Computed values

crystal	symmetry	system	method	remark	result
Ru	Fm-3m, No. 225	[111] tensile test at a constant confining pressure of 8 GPa, other stresses relaxed, stress and strain measured from the hydrostatically compressed state	r²SCAN	-	stiffness of the softest long-wavelength acoustic wave (at 2.5% tensile strain) 121.6 GPa
GeTe	R3m, No. 160	polar rhombohedral, (10-11) plane sheared in the [-12-10] direction, all other stresses relaxed to zero	r²SCAN	-	stiffness of the softest long-wavelength acoustic wave (at 5.2% shear strain) 3.1 GPa
Ag	Fm-3m, No. 225	under [211] uniaxial tensile stress	r²SCAN	past the first instability in r2SCAN	stiffness of the softest long-wavelength acoustic wave (at 10% tensile strain) -3.2 GPa; stiffness of the softest long-wavelength acoustic wave (at 15% tensile strain) -8.9 GPa
SeZn	F-43m, No. 216	pure shear stress on the (111) plane in the [1-10] direction	r²SCAN	-	stiffness of the softest long-wavelength acoustic wave (at 35% shear strain) 3.2 GPa
IrSi	Pnma	MnP-type structure, axes b < a < c, in shear on (001) along [010], other stresses relaxed	r²SCAN	-	stiffness of the softest long-wavelength acoustic wave (at 12.2% shear strain) 5.1 GPa
CdS	P6<sub>3</sub>mc, No. 186	wurtzite, uniaxial tension along [2-1-10], all other stress components relaxed	r²SCAN	-	stiffness of the softest long-wavelength acoustic wave (at 17.5% tensile strain) 3.8 GPa
O<sub>2</sub>Si	P4<sub>1</sub>2<sub>1</sub>2, No. 92	α-cristobalite, shear on (010) along [100], other stresses relaxed	r²SCAN	past the first instability in r2SCAN	stiffness of the softest long-wavelength acoustic wave (at 56% shear strain) -25.2 GPa
RuSi	Pm-3m	in shear on (001) along [100], other stresses relaxed	r²SCAN	past the first instability in r2SCAN	stiffness of the softest long-wavelength acoustic wave (at 14% shear strain) 57.6 GPa; stiffness of the softest long-wavelength acoustic wave (at 17.5% shear strain) 45.7 GPa; stiffness of the softest long-wavelength acoustic wave (at 28% shear strain) 13.7 GPa